Relaxed structures from a DFT study of interstitial Be at the Ga core of the 30° Shockley partial in GaAs (F-43m)

They can include metastable forms and reference structures, such as a clean host or a free molecule. Learned potentials proposed many of the starting structures, and made any amorphous part.

The defect in the dipole's cell (As288BeGa288, charge +1, net moment 1 μB), relaxed in r2SCAN:
577
Lattice="21.4436 -19.6645 0.9696 20.3312 19.6645 -0.8532 0 0 16.0337" pbc="T T T"
As 12.494 9.406 -0.356
Ga 28.721 10.222 -0.282
As 17.194 6.132 -0.18
Ga 26.451 6.94 -0.198
As 19.487 9.394 -0.16
As 26.424 9.389 -0.204
Ga 14.829 10.213 -0.231
Ga 21.803 10.207 -0.154
As 14.856 12.675 -0.205
As 21.91 2.85 -0.067
Ga 17.259 3.681 -0.114
Ga 24.211 3.672 -0.09
As 24.148 6.122 -0.147
Ga 19.513 6.941 -0.147
As 21.805 12.661 -0.119
Ga 17.189 13.483 -0.128
Ga 24.114 13.477 -0.146
As 24.137 15.931 -0.072
As 17.254 15.939 -0.042
Ga 19.585 16.776 -0.016
As 12.969 -0.459 0.147
Ga 15.214 0.412 0.058
Ga 22.026 0.399 0.051
Ga 12.988 -2.92 0.292
Ga 26.862 -2.869 0.253
As 29.298 -6.933 0.407
As 31.65 -3.578 0.41
Ga 10.73 -6.307 0.474
Ga 31.625 -6.068 0.501
As 10.758 -3.898 0.481
As 8.392 -7.01 0.6
Ga 6.1 -2.902 0.724
Ga 34.011 -2.804 0.866
As 6.139 -0.428 0.863
Ga 3.902 0.443 0.97
As 41.227 -0.425 1.103
Ga 38.942 0.415 1.168
As 4.22 2.885 1.208
Ga 6.582 3.686 1.272
As 34.188 -0.362 1.357
As 6.637 6.144 1.374
Ga 34.487 3.744 1.514
As 34.527 6.184 1.542
Ga 8.982 6.928 1.562
Ga 11.328 10.251 1.621
As 11.426 2.807 1.688
As 32.218 2.905 1.733
As 13.688 6.129 1.726
Ga 29.899 7.005 1.686
As 29.89 9.44 1.701
As 9.582 -0.624 1.768
Ga 13.742 3.673 1.802
As 27.617 6.136 1.795
Ga 16.016 6.945 1.809
As 16 9.401 1.788
As 22.959 9.389 1.847
Ga 18.325 10.211 1.842
Ga 25.267 10.203 1.809
As 25.262 12.653 1.839
As 18.43 2.856 1.915
As 25.376 2.855 1.917
Ga 20.741 3.671 1.925
Ga 27.669 3.682 1.855
As 20.676 6.123 1.866
Ga 22.987 6.938 1.857
As 18.341 12.667 1.878
Ga 20.66 13.486 1.897
As 30.244 -0.327 2.031
Ga 25.509 0.404 2.026
Be 32.239 0.672 1.984
As 20.711 15.941 1.98
Ga 23.027 16.774 1.962
As 16.277 -0.417 2.118
As 23.215 -0.423 2.056
Ga 11.765 0.394 2.08
Ga 18.574 0.408 2.073
As 18.735 -16.787 2.214
Ga 21.048 -15.955 2.179
As 21.044 -3.687 2.196
Ga 16.41 -2.869 2.221
Ga 23.355 -2.873 2.199
As 21.11 -13.5 2.256
Ga 16.501 -12.671 2.317
Ga 23.431 -12.681 2.266
As 16.503 -10.222 2.34
As 23.455 -10.223 2.294
Ga 18.812 -9.406 2.296
Ga 25.781 -9.408 2.338
As 18.79 -6.954 2.279
As 25.779 -6.947 2.312
Ga 21.102 -6.14 2.263
As 14.117 -3.706 2.312
As 28.08 -3.654 2.292
Ga 30.401 -2.774 2.338
Ga 14.157 -6.159 2.357
Ga 28.107 -6.119 2.383
Ga 9.556 -3.012 2.412
As 30.449 -10.259 2.489
Ga 11.877 -9.44 2.472
As 11.862 -6.999 2.5
As 32.794 -6.935 2.54
Ga 7.233 -6.202 2.619
As 7.251 -3.758 2.674
Ga 35.137 -6.156 2.757
As 35.195 -3.695 2.843
Ga 7.493 0.413 2.751
Ga 37.551 -2.894 2.942
As 2.834 -0.426 2.98
Ga 0.552 0.421 3.041
As 37.807 -0.441 3.157
Ga 35.546 0.398 3.276
As 7.795 2.826 3.264
As 35.635 2.874 3.466
Ga 10.17 3.585 3.614
As 10.163 6.07 3.599
Ga 33.379 6.991 3.563
Ga 31.068 3.833 3.696
As 31.054 6.249 3.677
Ga 12.492 6.929 3.704
As 12.494 9.404 3.653
Ga 28.733 10.227 3.724
As 14.925 2.853 3.85
As 17.188 6.125 3.83
Ga 26.456 6.951 3.805
As 19.488 9.393 3.848
As 26.43 9.4 3.802
Ga 14.826 10.217 3.78
As 14.847 12.681 3.807
As 21.912 2.853 3.938
As 28.825 2.876 3.854
Ga 17.251 3.671 3.899
Ga 24.211 3.674 3.913
As 24.154 6.126 3.859
Ga 19.509 6.938 3.863
Ga 21.805 10.21 3.855
As 21.816 12.666 3.889
Ga 17.18 13.484 3.885
Ga 24.13 13.487 3.862
As 24.181 15.945 3.935
Ga 22.054 0.402 4.048
Ga 28.936 0.406 3.978
As 17.237 15.941 3.978
Ga 19.566 16.772 3.999
As 19.763 -0.419 4.069
As 26.652 -0.418 4.052
Ga 15.056 0.409 4.092
As 22.186 -16.783 4.178
Ga 17.597 -15.953 4.239
Ga 24.515 -15.952 4.189
As 17.578 -3.692 4.222
As 24.536 -3.69 4.225
Ga 19.878 -2.871 4.19
As 12.732 -0.437 4.203
As 17.646 -13.498 4.304
As 24.585 -13.498 4.274
Ga 19.957 -12.678 4.269
Ga 26.917 -12.686 4.337
As 19.969 -10.224 4.297
Ga 22.286 -9.408 4.294
As 15.328 -6.965 4.345
As 22.27 -6.954 4.276
Ga 17.632 -6.143 4.284
Ga 24.59 -6.144 4.3
Ga 12.941 -2.886 4.304
Ga 26.854 -2.864 4.255
As 13.05 -10.241 4.442
As 26.951 -10.224 4.356
Ga 15.351 -9.412 4.355
As 29.298 -6.935 4.414
As 31.658 -3.594 4.407
Ga 29.284 -9.41 4.465
Ga 10.671 -6.142 4.492
Ga 31.628 -6.078 4.507
As 10.637 -3.663 4.505
As 8.383 -6.992 4.609
Ga 6.17 -2.904 4.727
Ga 34.028 -2.862 4.844
As 6.415 -0.44 4.823
Ga 4.089 0.416 4.944
Ga 32.193 0.653 4.89
As 41.162 -0.428 5.136
As 34.331 -0.43 5.229
Ga 38.881 0.417 5.208
As 4.248 2.872 5.208
Ga 6.597 3.675 5.266
As 6.646 6.137 5.371
Ga 34.516 3.76 5.481
As 34.533 6.197 5.546
As 32.226 2.978 5.636
Ga 8.986 6.927 5.563
Ga 11.328 10.25 5.63
As 11.385 2.784 5.719
As 13.676 6.112 5.739
Ga 29.899 7.005 5.705
As 29.89 9.44 5.715
Ga 13.722 3.648 5.82
Ga 27.651 3.697 5.837
As 27.611 6.147 5.804
Ga 16.008 6.935 5.818
As 15.996 9.394 5.794
Ga 18.324 10.206 5.85
Ga 25.266 10.198 5.818
As 18.436 2.856 5.921
As 25.365 2.857 5.923
Ga 20.744 3.671 5.931
As 20.679 6.122 5.873
Ga 22.989 6.936 5.863
As 22.958 9.387 5.855
As 25.257 12.647 5.854
As 18.342 12.663 5.883
Ga 20.663 13.484 5.901
As 30.212 -0.368 5.965
Ga 18.591 0.407 6.046
Ga 25.484 0.405 6.038
As 20.718 15.941 5.98
Ga 23.034 16.779 5.957
As 16.301 -0.423 6.065
As 23.195 -0.424 6.074
As 18.724 -16.786 6.228
Ga 21.04 -15.953 6.194
As 21.041 -3.688 6.209
Ga 16.411 -2.874 6.215
Ga 23.351 -2.874 6.208
As 21.104 -13.499 6.266
Ga 16.506 -12.664 6.322
Ga 23.424 -12.676 6.277
As 23.451 -10.221 6.303
Ga 18.814 -9.404 6.307
Ga 25.777 -9.409 6.349
As 18.789 -6.953 6.292
As 25.775 -6.951 6.32
Ga 21.101 -6.14 6.274
As 14.119 -3.711 6.29
As 28.071 -3.665 6.294
Ga 30.397 -2.805 6.326
Ga 11.626 0.383 6.277
As 16.505 -10.216 6.352
Ga 11.876 -9.443 6.445
As 11.865 -7.004 6.441
Ga 14.162 -6.163 6.35
Ga 28.102 -6.128 6.39
As 30.45 -10.26 6.495
As 32.79 -6.937 6.551
Ga 7.228 -6.215 6.64
Ga 9.524 -3.011 6.631
As 7.226 -3.775 6.721
Ga 35.129 -6.15 6.775
As 35.175 -3.687 6.871
As 2.871 -0.418 6.922
Ga 37.526 -2.88 6.956
Ga 0.582 0.42 7.001
Ga 7.351 0.433 6.953
As 37.684 -0.416 7.186
As 9.517 -0.617 7.261
Ga 35.388 0.457 7.306
As 7.758 2.852 7.293
As 35.597 2.906 7.478
Ga 10.148 3.602 7.636
As 10.154 6.081 7.61
Ga 33.371 6.998 7.569
Ga 31.062 3.744 7.667
As 31.066 6.189 7.676
Ga 12.488 6.931 7.713
As 12.494 9.405 7.661
Ga 28.723 10.219 7.735
As 28.8 2.888 7.842
As 17.194 6.132 7.838
Ga 26.45 6.943 7.816
As 26.424 9.391 7.813
Ga 14.828 10.215 7.787
As 14.853 12.679 7.812
Ga 28.957 0.444 7.911
As 21.907 2.85 7.95
As 14.948 2.851 7.857
Ga 17.26 3.681 7.904
Ga 24.207 3.672 7.923
As 24.148 6.122 7.87
Ga 19.514 6.94 7.871
As 19.488 9.393 7.858
Ga 21.804 10.206 7.864
As 21.805 12.66 7.899
Ga 17.186 13.487 7.887
Ga 24.115 13.476 7.872
As 24.138 15.93 7.946
As 26.674 -0.416 8.036
As 17.248 15.945 7.972
Ga 19.58 16.778 8
As 19.724 -0.418 8.085
Ga 15.215 0.412 8.076
Ga 22.025 0.398 8.062
As 22.194 -16.785 8.179
Ga 17.583 -15.955 8.249
Ga 24.524 -15.956 8.189
As 17.562 -3.687 8.233
As 24.537 -3.689 8.231
Ga 19.866 -2.868 8.199
As 12.97 -0.459 8.164
As 17.638 -13.5 8.313
As 24.588 -13.501 8.274
Ga 19.952 -12.681 8.279
Ga 26.922 -12.698 8.339
As 19.969 -10.226 8.306
Ga 22.285 -9.41 8.305
As 22.271 -6.956 8.284
Ga 17.62 -6.14 8.294
Ga 24.59 -6.144 8.307
Ga 12.989 -2.92 8.31
Ga 26.853 -2.864 8.257
As 26.951 -10.233 8.363
Ga 15.339 -9.41 8.364
As 15.313 -6.96 8.357
As 29.292 -6.941 8.423
As 31.639 -3.596 8.417
As 13.029 -10.219 8.45
Ga 29.283 -9.417 8.472
Ga 10.731 -6.308 8.492
Ga 31.621 -6.081 8.517
As 10.758 -3.899 8.499
As 8.394 -7.012 8.618
Ga 6.101 -2.903 8.742
Ga 33.995 -2.83 8.872
As 6.141 -0.429 8.882
Ga 3.903 0.442 8.989
As 41.205 -0.422 9.117
Ga 38.911 0.414 9.174
As 4.221 2.884 9.227
As 34.183 -0.383 9.284
Ga 6.582 3.685 9.29
As 6.636 6.143 9.391
Ga 34.494 3.756 9.519
As 34.527 6.193 9.555
Ga 8.981 6.927 9.579
Ga 11.327 10.248 9.639
As 11.427 2.807 9.705
As 32.186 3.015 9.677
As 13.688 6.13 9.743
Ga 29.905 6.993 9.694
As 29.893 9.432 9.718
As 9.583 -0.624 9.787
Ga 13.742 3.673 9.819
As 27.617 6.141 9.812
Ga 16.016 6.945 9.826
As 15.999 9.403 9.804
Ga 25.269 10.201 9.828
As 30.026 -0.422 9.949
As 18.433 2.855 9.933
As 25.372 2.855 9.932
Ga 20.744 3.67 9.944
Ga 27.66 3.69 9.863
As 20.678 6.122 9.884
Ga 22.989 6.936 9.875
As 22.96 9.388 9.865
Ga 18.325 10.212 9.858
As 18.339 12.668 9.893
As 25.263 12.652 9.858
Ga 20.659 13.487 9.913
Ga 25.501 0.403 10.029
As 20.709 15.943 9.995
Ga 23.026 16.774 9.978
As 16.28 -0.417 10.136
As 23.208 -0.424 10.071
Ga 11.766 0.394 10.098
Ga 18.579 0.407 10.092
As 18.724 -16.789 10.23
Ga 21.041 -15.958 10.197
As 21.042 -3.688 10.213
Ga 16.41 -2.87 10.239
Ga 23.353 -2.875 10.214
Ga 32.161 0.653 10.218
As 21.104 -13.504 10.273
Ga 16.501 -12.667 10.332
Ga 23.426 -12.686 10.283
As 23.449 -10.23 10.311
Ga 18.812 -9.406 10.312
As 18.789 -6.954 10.296
As 25.766 -6.961 10.328
Ga 21.101 -6.14 10.279
As 14.118 -3.706 10.329
As 28.046 -3.685 10.305
Ga 30.365 -2.84 10.341
As 16.502 -10.219 10.356
Ga 25.774 -9.418 10.355
Ga 14.157 -6.16 10.374
Ga 28.091 -6.143 10.399
Ga 9.557 -3.013 10.43
As 30.448 -10.261 10.506
Ga 11.877 -9.443 10.489
As 11.863 -7.001 10.518
As 32.792 -6.939 10.557
Ga 7.235 -6.204 10.637
As 7.252 -3.76 10.691
Ga 35.133 -6.154 10.777
Ga 7.494 0.413 10.768
As 35.186 -3.692 10.862
Ga 37.544 -2.894 10.956
As 2.827 -0.425 10.994
Ga 0.542 0.42 11.052
As 37.774 -0.438 11.17
Ga 35.497 0.378 11.27
As 7.796 2.826 11.282
As 35.609 2.86 11.479
Ga 10.17 3.585 11.631
As 10.163 6.071 11.616
Ga 33.382 6.987 11.583
Ga 31.057 3.839 11.693
As 31.053 6.253 11.705
Ga 12.492 6.929 11.722
As 12.494 9.405 11.672
Ga 28.736 10.221 11.742
As 17.188 6.125 11.847
Ga 26.46 6.947 11.826
As 26.432 9.397 11.822
Ga 14.825 10.219 11.797
As 14.847 12.683 11.825
Ga 28.883 0.41 11.946
As 14.926 2.852 11.867
As 28.82 2.875 11.861
Ga 17.252 3.67 11.916
Ga 24.217 3.672 11.934
As 24.157 6.124 11.878
Ga 19.51 6.938 11.879
As 19.488 9.393 11.864
Ga 21.805 10.21 11.872
As 21.816 12.666 11.905
Ga 17.18 13.484 11.9
Ga 24.129 13.487 11.878
As 21.918 2.852 11.959
As 17.236 15.94 11.99
As 24.18 15.946 11.95
Ga 19.564 16.773 12.014
As 19.768 -0.42 12.089
As 26.619 -0.428 12.076
Ga 15.058 0.408 12.109
Ga 22.062 0.402 12.07
As 22.181 -16.784 12.194
Ga 24.512 -15.953 12.206
As 17.578 -3.692 12.24
As 24.53 -3.695 12.243
Ga 19.88 -2.871 12.209
As 12.733 -0.438 12.22
Ga 17.579 -15.961 12.252
As 17.638 -13.505 12.32
As 24.583 -13.499 12.29
Ga 19.951 -12.683 12.286
As 19.965 -10.228 12.314
Ga 22.282 -9.412 12.312
As 22.265 -6.958 12.293
Ga 17.632 -6.144 12.302
Ga 24.586 -6.149 12.318
Ga 12.941 -2.886 12.321
Ga 26.846 -2.874 12.275
Ga 26.916 -12.688 12.354
As 26.949 -10.226 12.373
Ga 15.351 -9.414 12.373
As 15.328 -6.966 12.363
As 29.296 -6.937 12.431
As 31.653 -3.591 12.421
As 13.05 -10.244 12.461
Ga 29.284 -9.412 12.482
Ga 10.672 -6.144 12.509
Ga 31.626 -6.079 12.522
As 10.638 -3.665 12.522
As 8.385 -6.996 12.626
Ga 6.169 -2.904 12.743
Ga 32.235 0.645 12.68
As 6.413 -0.44 12.838
Ga 34.029 -2.854 12.874
Ga 4.087 0.416 12.958
As 41.151 -0.426 13.148
Ga 38.868 0.419 13.217
As 4.248 2.872 13.223
As 34.345 -0.426 13.317
Ga 6.597 3.676 13.282
As 6.647 6.138 13.388
Ga 34.517 3.738 13.515
As 34.53 6.18 13.568
Ga 8.987 6.928 13.58
Ga 11.328 10.254 13.647
As 11.385 2.784 13.736
As 32.212 2.967 13.678
Ga 29.897 7.001 13.731
As 29.891 9.437 13.737
Ga 13.722 3.648 13.837
As 13.676 6.112 13.756
As 27.615 6.135 13.826
Ga 16.008 6.934 13.834
As 15.997 9.394 13.81
Ga 25.266 10.198 13.835
As 30.194 -0.368 13.95
As 18.437 2.856 13.938
As 25.377 2.856 13.948
Ga 20.746 3.671 13.949
Ga 27.67 3.682 13.87
As 20.679 6.122 13.89
Ga 22.989 6.935 13.88
As 22.958 9.387 13.872
Ga 18.324 10.206 13.865
As 25.256 12.646 13.87
As 18.343 12.663 13.898
Ga 20.663 13.485 13.917
As 20.717 15.941 13.994
Ga 23.034 16.78 13.972
As 16.302 -0.423 14.083
As 23.203 -0.424 14.102
Ga 18.593 0.407 14.064
Ga 25.493 0.406 14.076
As 18.713 -16.786 14.242
Ga 21.033 -15.954 14.208
As 21.042 -3.688 14.228
Ga 16.411 -2.875 14.232
Ga 23.353 -2.875 14.229
As 21.101 -13.5 14.283
Ga 16.503 -12.672 14.341
Ga 23.423 -12.677 14.293
As 23.451 -10.221 14.32
Ga 18.812 -9.407 14.324
As 18.788 -6.955 14.31
As 25.776 -6.949 14.337
Ga 21.1 -6.142 14.292
As 14.12 -3.711 14.307
As 28.072 -3.661 14.314
Ga 11.625 0.383 14.293
As 16.502 -10.222 14.37
Ga 25.778 -9.409 14.365
Ga 14.162 -6.163 14.368
Ga 28.104 -6.127 14.407
Ga 30.403 -2.816 14.353
As 30.451 -10.259 14.513
Ga 11.877 -9.446 14.463
As 11.866 -7.006 14.458
As 32.791 -6.931 14.569
Ga 9.523 -3.01 14.646
Ga 7.227 -6.215 14.655
As 7.225 -3.775 14.736
Ga 35.131 -6.148 14.796
As 35.178 -3.684 14.896
As 2.869 -0.418 14.935
Ga 37.534 -2.89 14.975
Ga 0.581 0.422 15.011
Ga 7.349 0.433 14.968
As 37.726 -0.431 15.219
As 9.515 -0.617 15.276
As 7.758 2.852 15.31
Ga 35.446 0.42 15.4
Ga 32.169 0.755 15.505
As 35.601 2.887 15.511
As 10.154 6.082 15.627
Ga 33.382 7.001 15.593
Ga 10.148 3.602 15.653
As 31.074 6.204 15.708
Ga 12.488 6.932 15.729
Ga 31.086 3.771 15.785
As 14.947 2.851 15.873
As 28.827 2.869 15.877
Ga 28.991 0.413 16.034
As 19.725 -0.417 16.103
As 26.696 -0.422 16.076
As 22.193 -16.783 16.192
Ga 24.523 -15.954 16.203
Ga 19.866 -2.868 16.217
Ga 17.583 -15.958 16.271
As 17.639 -13.503 16.332
As 24.589 -13.499 16.29
Ga 19.952 -12.682 16.297
As 19.97 -10.227 16.323
Ga 22.286 -9.41 16.322
As 22.273 -6.955 16.302
Ga 17.621 -6.139 16.312
Ga 24.594 -6.142 16.326
As 17.562 -3.686 16.25
As 24.542 -3.688 16.251
Ga 26.923 -12.695 16.356
As 26.953 -10.229 16.38
Ga 15.341 -9.41 16.382
As 15.314 -6.959 16.374
As 13.032 -10.218 16.469
Ga 29.285 -9.411 16.49
